Compound	Symmetry	Case	Theory	Remark	Result
Nb2AsP	Imm2	(010) surface, 5.2 Å film	PBEsol	-	density of states N(E) averaged over approximately EF ± 0.2 eV 0.915 states/eV per atom
ThGaSi	I-4m2	(100) surface, 4.2 Å film	r2SCAN	doubtful	density of states N(E) averaged over approximately EF ± 0.2 eV 0.256 states/eV per atom
GeSi7	R3	substitutional As impurity at the Ge site (As_Ge), 1 out of 4	WC	doubtful: it includes the strain energy of another functional's geometry	substitution energy 0.1 eV
WMo3	C2/m	(100) surface, 8.9 Å film	rev-vdW-DF2	-	work function Φ 5.0 eV
chernovite-(Y) (YAsO4)	-	(110) surface plane, 10.0 Å thick film	LDA	-	conduction band minimum below the vacuum level 4.4 eV
TlGaTe2	I4/mcm	-	PBE	-	heat of formation -0.4 eV/atom
NaLiTaNbO6	R3	-	MACE-MPA-0 (machine-learned potential)	-	compression modulus 66 GPa
Li3As	Fm-3m	neutral As vacancy (V_As), 64-atom simulation cell	LDA	doubtful	net spin magnetic moment per cell 0.222 Bohr magnetons; maximum local spin moment 0.002 Bohr magnetons
MoReS4	Pm	two-dimensional structure, layer number N = 1	PET-MAD-S 1.6 (machine-learned potential)	doubtful: it includes the strain energy of another functional's geometry	heat of formation -0.7 eV/atom
Ta5Si3	Fmmm	neutral Ta vacancy (V_Ta) (4-fold site), 32-atom simulation cell	TPSS	-	density of states N(E) averaged over approximately EF ± 0.4 eV 0.363 states/eV per atom
AlIn2GaO6	R3	-	HSE06@PBE	-	theoretical energy band gap 3.5 eV
MoW2Te6	-	two-dimensional structure	MACE-MPA-0+D3(BJ) (machine-learned potential)	doubtful: the cell and its end members may not have kept one structure	mixing energy relative to isostructural MoTe2 and WTe2 sheets 5.038 meV per atom